Computed values

Within rVV10, C12H12N2Se2 (space group P-1) is found to have a formation energy from the elements of -0.05 eV/atom.

Within r²SCAN+SOC, As1 Lu2 Te1 (space group P-6m2) (remark: doubtful: it includes the strain energy of another functional's geometry) is found to have a formation energy from the elements of -1.49 eV/atom.

Al1 La2 Lu1 O6 (space group Pm) was studied in r²SCAN (remark: doubtful: it includes the strain energy of another functional's geometry), where its formation energy from the elements equals -3.59 eV/atom.

BaMgF2 (space group R-3m) was studied in LDA, where its formation energy from the elements equals -3.03 eV/atom.

Within LDA, Se4 Te2 V1 W2 (space group P3m1) (remark: doubtful: it includes the strain energy of another functional's geometry) is found to have a formation energy from the elements of -0.46 eV/atom.

CaIrO3-type MgGeO3 was studied in HSE06, where its formation energy from the elements equals -2.11 eV/atom. Experimentally, MgGeO3 (phase not stated) has a formation enthalpy of -1208.3 kJ/mol (298 K).

Cd2 Hg1 Te5 Zn2 (space group R3m) (30% unlike-species pairs, R3m ordering) was studied in PET-OMat-S (machine-learned potential), where its formation energy from the elements equals -0.39 eV/atom.

Co1 Ir1 Ti2 (space group R-3m) was studied in OFR2 (remark: doubtful: it includes the strain energy of another functional's geometry), where its formation energy from the elements equals -0.70 eV/atom.

Al1 B2 In1 N4 (space group I-42m) was studied in MACE-MPA-0 (machine-learned potential), where its formation energy from the elements equals -0.44 eV/atom.

Within LDA, Hf2 S7 Se1 Zr2 (space group P3m1) (remark: doubtful: it includes the strain energy of another functional's geometry) is found to have a formation energy from the elements of -1.64 eV/atom.

Within HSE06, C4 V2 W1 Zr1 (space group C2/m) is found to have a formation energy from the elements of -0.44 eV/atom.

Within PBEsol, ordered Zr5Mo0.5W0.5 (space group P-1) is found to have a formation energy from the elements of 0.03 eV/atom.

Within r²SCAN+rVV10, Nb2Se (space group P4/nmm) (remark: doubtful: it includes the strain energy of another functional's geometry) is found to have a formation energy from the elements of -0.63 eV/atom.

Within HSE06, Cd1 F6 Hf1 (space group R-3) (remark: doubtful: it includes the strain energy of another functional's geometry) is found to have a formation energy from the elements of -3.41 eV/atom.

Pt5 Ta1 (space group P-62m) was studied in PET-OMat-S (machine-learned potential), where its formation energy from the elements equals -0.49 eV/atom.

Within PBEsol, C6 Nb2 Ti1 W3 (space group P4mm) is found to have a formation energy from the elements of -0.31 eV/atom.